{"compound": "Lu(CH3ON)2(HCO2)3", "space_group": "C2", "method": "r2SCAN shifted to the HSE06 gap", "n∞": 1.62, "electronic part of the relative permittivity (εel)": 2.62, "589 nm refractive index": 1.64, "Δn(λ → ∞)": 0.045, "birefringence value (Δn) at λ = 589 nm": 0.047, "Abbe number (νd)": 52}
{"compound": "RaCaOsO₆", "space_group": "#149", "method": "r2SCAN shifted to the HSE06 gap", "n∞": 2.25, "electronic part of the relative permittivity (εel)": 5.08, "589 nm refractive index": 2.49, "Δn(λ → ∞)": 0.013, "birefringence value (Δn) at λ = 589 nm": 0.018, "photon energy at which the direct absorption coefficient reaches 1 μm⁻¹ [eV]": 2.72}
{"compound": "Tl6SnCl8", "space_group": "R-3", "method": "r2SCAN+rVV10 shifted to the HSE06 gap", "n∞": 2.13, "electronic part of the relative permittivity (εel)": 4.52, "589 nm refractive index": 2.23, "Δn(λ → ∞)": 0.011, "birefringence value (Δn) at λ = 589 nm": 0.017, "Abbe number (νd)": 15}
{"compound": "La₃CuGeSe₇", "space_group": "#173", "method": "r2SCAN+rVV10 shifted to the HSE06 gap", "n∞": 2.75, "electronic part of the relative permittivity (εel)": 7.56, "589 nm refractive index": 3.02, "Δn(λ → ∞)": 0.067, "birefringence value (Δn) at λ = 589 nm": 0.100, "photon energy at which the direct absorption coefficient reaches 1 μm⁻¹ [eV]": 2.51}